monoclinic C8H20NiO4P2S4 [P2_1/c] was studied in HSE06, where its theoretical direct gap Eg^dir equals 3.55 eV and its theoretical Eg (with SOC) equals 3.50 eV.